Crystal, Symmetry, Method, Result, experiment
Ba2ZnGa4Ge3, P-4m2, DFT (r2SCAN), mean Bader atomic volume of barium 26.1 Å3; mean Bader atomic volume of zinc 19.5 Å3; mean Bader atomic volume of gallium 20.2 Å3; mean Bader atomic volume of germanium 24.6 Å3, -
Ru2Sn2Zn3, #62, DFT (r2SCAN), "real permittivity ε′ at 633 nm 11; optical dielectric constant (imaginary part, 633 nm) 13", -
Nb3Ir, Pm-3n, DFT (r2SCAN), Drude plasma energy ħΩ_p 4.15 eV; root-mean-square Fermi velocity 4.55 ×10⁵ m/s; resistivity–mean free path product (ρλ) 13.9 ×10⁻¹⁶ Ω m², -
C27H18Br2, #5, r2SCAN+rVV10, n-type DOS effective mass 6.2 m_0; effective density of states for electrons at T = 300 K 3.9e+20 cm^-3; energy difference between the first and second conduction bands 0.42 eV; hole effective mass 16 m_0; mdh* 11 m_0; effective DOS Nv (T = 300 K) 9e+20 cm^-3, -
BaTiO3, P63/mmc, hybrid DFT (HSE06), calculated VBM–CBM gap 3.32 eV, "BaTiO3 (tetragonal, P4mm): band gap = 3.3 eV"
InSr6Zn2, #71, DFT (r2SCAN), net magnetization 0.01 μB per atom, -
PtSbSr, #187, r2SCAN+rVV10, mean Bader atomic volume of strontium 19.3 Å3; mean Bader atomic volume of platinum 30.6 Å3; mean Bader atomic volume of antimony 30.0 Å3, -
C14H10Br2CoN2S2, #13, r2SCAN+rVV10, electric field gradient Vzz at N -4.72 ×10²¹ V/m²; EFG asymmetry (N) 0.39; unsigned quadrupole coupling constant (QCC) of N 2.33 MHz; highest-frequency N NQR line 1.98 MHz; electric field gradient Vzz at Co 6.86 ×10²¹ V/m²; EFG asymmetry (Co) 0.51, -
AgGaLa2Te5, #36, r2SCAN+rVV10 shifted to the HSE06 gap, calculated absorption threshold measured from the band-gap energy 0.22 eV; direct absorption onset at α = 10 μm⁻¹ 1.88 eV; direct absorption coefficient at 589 nm 16 per μm; ideal solar conversion efficiency of a 0.5 micron thick PV cell without phonon-assisted absorption 24.5 %, -
Cs3NaIrO6, R-3c, DFT (r2SCAN), elastic modulus c11 61.8 GPa; elastic modulus c12 32.7 GPa; elastic modulus c13 18.1 GPa; elastic modulus c33 77.2 GPa; elastic modulus c44 15.3 GPa; elastic modulus c14 -2.1 GPa, -
Ba2N2Te, #12, r2SCAN+rVV10, n-type DOS effective mass 1.3 m_0; effective density of states for electrons at T = 300 K 3.7e+19 cm^-3; energy difference from the first conduction band to the next with the same spin 0.35 eV; hole effective mass 4.7 m_0; mdh* 7.6 m_0; effective DOS Nv (T = 300 K) 5.3e+20 cm^-3, -
BiSn3Te4Y8, #166, r2SCAN+rVV10, Bi 6s PDOS per atom integrated over occupied states 1.6; occupied Bi 6s band centre relative to EF -11.26 eV; Bi 6p PDOS per atom integrated over occupied states 3.9; occupied Bi 6p band centre relative to EF -2.64 eV; Te 5s PDOS per atom integrated over occupied states 1.7; occupied Te 5s band centre relative to EF -12.36 eV, -
Ag12Ga5Sr2, #166, DFT (r2SCAN), Ag 4d PDOS per atom integrated over occupied states 9.8; occupied Ag 4d band centre relative to EF -5.07 eV; Ga 4s PDOS per atom integrated over occupied states 1.3; occupied Ga 4s band centre relative to EF -6.41 eV; Ga 4p PDOS per atom integrated over occupied states 2.6; occupied Ga 4p band centre relative to EF -3.30 eV, -
AuBa2Sn, #123, DFT (r2SCAN), 450 nm reflectance 47 %; 550 nm reflectance 53 %; 633 nm reflectance 53 %; 650 nm reflectance 51 %, -
Li4HfTiO6, C2, hybrid DFT (HSE06), calculated VBM–CBM gap 5.07 eV, -
Ti2MnRh5, Pbam, DFT (r2SCAN), calculated VBM–CBM gap 0.00 eV, -
Cl8Hg2KRu, #2, r2SCAN+rVV10, electric field gradient Vzz at K -1.66 ×10²¹ V/m²; EFG asymmetry (K) 0.62; unsigned quadrupole coupling constant (QCC) of K 2.43 MHz; highest-frequency K NQR line 1.29 MHz; electric field gradient Vzz at Ru -17.8 ×10²¹ V/m²; EFG asymmetry (Ru) 0.05, -
Na2NpO6Rb3, #12, DFT (r2SCAN), NN Np–O separation 2.03 Å; NN Na–O separation 2.47 Å; NN Rb–O separation 2.76 Å, -
Ga15In2Mg2, #166, DFT (r2SCAN), bulk resistivity times mean free path along the axis where the product is largest 14.0 ×10⁻¹⁶ Ω m², -
Zr3NiAl3Si2, P-62m, DFT (r2SCAN), K0 139 GPa, -
O8Rb3ScV2, #164, r2SCAN+SOC, valence-band spin-splitting energy 0.00 meV; valence-band linear Rashba/Dresselhaus spin-splitting coefficient 0.00 eV Å; conduction band spin-splitting energy 0.00 meV; conduction band spin splitting parameter αc 0.00 eV Å, -
AuK4O4, #87, DFT (r2SCAN), net magnetization 0.11 μB per atom, -
D03 CrFe3, -, DFT (r2SCAN), heat of formation 0.14 eV per atom, -
CaO6Ru2, #162, DFT (r2SCAN), effective mass of electrons 4.40 m_0, -